| formula | symmetry | theory | result |
|---|---|---|---|
| ZrTaOs | Imma | r²SCAN | principal component of the electric field gradient at the osmium site 21.8 ×10²¹ V/m²; Os-site field-gradient asymmetry parameter 0.90; Os quadrupolar coupling constant C<sub>Q</sub> (absolute value) 452 MHz; highest nuclear quadrupole resonance frequency of osmium 255 MHz |
| Au2NbVS4 | P-6m2 | r²SCAN | principal component of the electric field gradient at the gold site -40.4 ×10²¹ V/m²; Au-site field-gradient asymmetry parameter 0.01; Au quadrupolar coupling constant C<sub>Q</sub> (absolute value) 535 MHz; highest nuclear quadrupole resonance frequency of gold 267 MHz |
| PtZn<sub>2</sub>Ga<sub>8</sub> | C2/m | r²SCAN | principal component of the electric field gradient at the platinum site -4.41 ×10²¹ V/m²; Pt-site field-gradient asymmetry parameter 0.13 |
| Sr<sub>6</sub>Ag<sub>2</sub>Au | P2<sub>1</sub>/c | r²SCAN | principal component of the electric field gradient at the gold site 5.01 ×10²¹ V/m²; Au-site field-gradient asymmetry parameter 0.62; Au quadrupolar coupling constant C<sub>Q</sub> (absolute value) 66.3 MHz; highest nuclear quadrupole resonance frequency of gold 35.2 MHz |